Calculated properties

Within r2SCAN+D3(BJ), SnSSe in P63mc (+3% biaxial strain in the (0001) plane, other dimensions held) is found to have a lowest optical phonon frequency at Γ (imaginary shown as negative) of 21.79 cm^-1. Within EAM (force field), Fe3CoNi12 in P4/mmm is found to have a lowest optical phonon frequency at Γ (imaginary shown as negative) of 83.93 cm^-1. Within PET-OMat-S (machine-learned potential), GaNiIrAl in #216 is found to have a lowest optical phonon frequency at Γ (imaginary shown as negative) of 128.2 cm^-1. IrLi<sub>2</sub>CuH<sub>6</sub> in #164 was studied in GGA-PBEsol, where its lowest optical phonon frequency at Γ (imaginary shown as negative) equals -137.3 cm^-1, its mean clamped-ion dielectric constant equals 4.662 and its static refractive index n(0) averaged over directions equals 2.159. Co<sub>7</sub>Ti in #225 was studied in SevenNet-0 (machine-learned potential), where its lowest optical phonon frequency at Γ (imaginary shown as negative) equals 107.7 cm^-1. Ag<sub>2</sub>Ca<sub>2</sub>STeF<sub>2</sub> in #99 was studied in r2SCAN+rVV10, where its lowest optical phonon frequency at Γ (imaginary shown as negative) equals 40.70 cm^-1. Within GGA-PBEsol, RuCaBaBO<sub>6</sub> in #216 (remark: not the ground state; doubtful) is found to have a lowest optical phonon frequency at Γ (imaginary shown as negative) of -582.7 cm^-1. Within GFN1-xTB (tight binding), elemental silicon in #12 is found to have a lowest optical phonon frequency at Γ (imaginary shown as negative) of 88.60 cm^-1.